First-principles data

compound; space group; system; theory; remark; surface energy [J/m²]; measured
PtTe2; P-3m1; (10-10) surface, 7.0 Å film; GGA-PBE; doubtful: it includes the strain energy of another functional's geometry; 0.35; -
Zn5S2Se2Te(11-20) slab; R3m; 4.0 Å thick film; GGA-PBEsol; -; 0.29; -
zinc-blende cadmium sulfide(110) slab; F-43m; 14.4 Å thick film; LDA; -; 0.60; -
Sc4InN5; C2/m; (100) surface, 4.6 Å film; PET-OMAD-S (machine-learned potential); -; 3.26; -
MgZnO2; P-6m2; (11-20) surface, 3.5 Å film; r²SCAN; -; 1.21; -
MgO; F-43m; (110) surface, 21.2 Å film; rigid-ion Morse (force field); -; 1.28; MgO (Fm-3m): surface energy = 1.2 J/m² (single crystal, solid-vapour)
silica(100) slab; Pna2_1; 10.2 Å thick film; PET-MAD-S 1.6 (machine-learned potential); -; 2.20; SiO2 (phase not stated): mean surface energy = 0.287 J/m²
GeSnO4(010) slab; Cmmm; 6.6 Å thick film; LDA; doubtful: it includes the strain energy of another functional's geometry; 1.23; -
NaBiSSe; R3m; (11-20) surface, 8.2 Å film; PBE+D3(BJ); doubtful: it includes the strain energy of another functional's geometry; 0.61; -
hcp rhodium(0001) slab; -; 10.8 Å thick film; GGA-PBE; doubtful: it includes the strain energy of another functional's geometry; 1.95; -
W2CoNi; Pmmm; (110) surface, 6.4 Å film; GGA-PBEsol; -; 2.98; -
AlCuNi(11-20) slab; P3m1; 4.0 Å thick film; PET-OMat-S (machine-learned potential); -; 1.59; -
rock-salt SnSb; Fm-3m; (110) surface, 17.2 Å film; GGA-PBE; doubtful: it includes the strain energy of another functional's geometry; 0.30; -
SnCu2Ag(100) slab; Pmn2_1; 8.9 Å thick film; PET-OMAD-S (machine-learned potential); -; 0.91; -
CoVSi(110) slab; F-43m; 9.6 Å thick film; PET-OMat-S (machine-learned potential); -; 2.51; -
Cu2PdPt(010) slab; C2/m; 5.5 Å thick film; SevenNet-l3i5 (machine-learned potential); -; 1.66; -
InAlO3(10-10) slab; P6_3/mmc; 11.3 Å thick film; optB88-vdW; doubtful: it includes the strain energy of another functional's geometry; 1.20; -
NiCo2Si6(10-10) slab; P-3m1; 13.1 Å thick film; GGA-PBE; doubtful: it includes the strain energy of another functional's geometry; 1.82; -
ZnNiZr2Ge2(010) slab; Immm; 5.7 Å thick film; GGA-PBEsol; -; 2.09; -
Co8Nb3(100) slab; C2/m; 12.0 Å thick film; SevenNet-0 (machine-learned potential); -; 2.16; -
TaNbAsP; Imm2; (100) surface, 10.1 Å film; PET-OMat-S (machine-learned potential); -; 2.33; -
Cu2Th(10-11) slab; P6/mmm; 10.1 Å thick film; GGA-PBEsol; -; 1.35; -
SnSi(100) slab; I-4m2; 10.7 Å thick film; SevenNet-0 (machine-learned potential); -; 0.25; -
VTiSi4(110) slab; F222; 6.1 Å thick film; LDA; doubtful: it includes the strain energy of another functional's geometry; 2.70; -